Simulation summary

The (010) surface of ScAl5N6 in C2/m (8.8 Å film) was studied in r2SCAN meta-GGA, where its surface energy γ equals 3.67 J/m2.
When BaO (Fm-3m) is measured, the ionisation energy is 5 eV (photoemission threshold). The (110) surface of rock-salt BaO in Fm-3m (11.7 Å film) was studied in AM05, where its IP equals 2.01 eV.
Within GGA-PBEsol, a (010)-oriented ordered Cd0.75Hg0.25Te surface in Cm (thickness t = 4.6 Å) is found to have an IP of 5.46 eV.
S-site P (P_S) (site 3 of 4) in Sn2S2SeTe in P3m1 (1/12 substitution) was studied in PBE+D3(BJ), where its D(E) averaged from about 0.4 eV below to about 0.4 eV above EF equals 0.259 states/eV per atom.
Within DFT-LDA, ZrFe6Ge6 in P6/mmm (remark: doubtful: it includes the strain energy of another functional's geometry) is found to have a formation enthalpy of -0.38 eV/atom.
Re3MoS3Se2Te3 in Cm was studied in PBE+D3(BJ), where its D(E) averaged from about 0.4 eV below to about 0.4 eV above EF equals 0.385 states/eV per atom and its ΔE_mix vs. Cm Mo4S3Se2Te3 and Cm Re4S3Se2Te3 equals 10.35 meV atom⁻¹.
Within LAK, the (11-20) surface of SnGe2SeTe2 in P3m1 (6.3 Å film) is found to have an IP of 4.96 eV.
A two-dimensional (2D) nanosheet of ordered SnS0.5Se1.5 in Pc (2-layer) was studied in rev-vdW-DF2, where its directionally averaged hole effective mass (harmonic mean) equals 0.381 m₀.